{"formula": "InGaZnO₄", "sg": "P2/m, No. 10", "case": "vacancy on the gallium sublattice adjacent to substitutional tungsten on the indium site, Ga and Zn ordered in rows, charge +1, spin 1/2, on the In site with 6 O at a mean 2.19 Å, about C1 symmetry, nucleus: W with 7 O at 1.79 to 2.41 Å, part of the defect, 4.52 Å from the atom with the most spin", "xc": "DFT-HSE06", "remark": "transition-metal guests' couplings missed their lab check; not fully relaxed; the PAW potential made test molecules' isotropic parts too large; the isotropic part lacks core polarization; in a test radical the isotropic part was over 25% off the all-electron value", "isotropic component of the ¹⁸³W hyperfine interaction [MHz]": -0.06}
{"formula": "monoclinic Ga₂O₃", "case": "substitutional tungsten on the gallium site, charge +2, spin 1/2, on the Ga site with 6 O at a mean 2.00 Å, about Cs symmetry, nucleus: W with 6 O at 1.91 to 2.07 Å, part of the defect and with the most spin", "xc": "DFT-HSE06", "remark": "transition-metal guests' couplings missed their lab check; much of the isotropic part may be the PAW potential's error; the PAW potential made test molecules' isotropic parts too large; the orbital term is left out, and may be large; the isotropic part lacks core polarization; in a test radical the isotropic part was over 25% off the all-electron value", "isotropic component of the ¹⁸³W hyperfine interaction [MHz]": -131}
{"formula": "diamond cubic Si", "sg": "Fd-3m", "case": "interstitial W, charge +1, spin 1/2, about C3v symmetry, nucleus: W with 10 Si at 2.43 to 2.79 Å, part of the defect and with the most spin", "xc": "DD-PBE0 on HSE06 geometries", "remark": "transition-metal guests' couplings missed their lab check; sensitive to the k-mesh; much of the isotropic part may be the PAW potential's error; the PAW potential made test molecules' isotropic parts too large; rough, as it's sensitive to the k-mesh; the orbital term is left out, and may be large; the isotropic part lacks core polarization", "isotropic component of the ¹⁸³W hyperfine interaction [MHz]": -28.2}
{"formula": "monoclinic HfO₂", "case": "tungsten interstitial defect, charge -1, spin 1/2, about C1 symmetry, nucleus: W with 5 O at 2.11 to 2.28 Å and 2 Hf at 2.55 to 2.58 Å, part of the defect and with the most spin", "xc": "DFT-HSE06", "remark": "transition-metal guests' couplings missed their lab check; much of the isotropic part may be the PAW potential's error; the PAW potential made test molecules' isotropic parts too large; the orbital term is left out, and may be large; the isotropic part lacks core polarization; in a test radical the isotropic part was over 25% off the all-electron value", "isotropic component of the ¹⁸³W hyperfine interaction [MHz]": -34.8}
{"formula": "4H-SiC", "sg": "P6₃mc, No. 186", "case": "tungsten interstitial defect, 4H polytype, charge +1, spin 1/2, about C3v symmetry, nucleus: W with 6 C at 2.19 to 2.31 Å and 6 Si at 2.21 to 2.55 Å, part of the defect and with the most spin", "xc": "DFT-HSE06", "remark": "transition-metal guests' couplings missed their lab check; much of the isotropic part may be the PAW potential's error; the PAW potential made test molecules' isotropic parts too large; the orbital term is left out, and may be large; the isotropic part lacks core polarization; in a test radical the isotropic part was over 25% off the all-electron value", "isotropic component of the ¹⁸³W hyperfine interaction [MHz]": -93.1}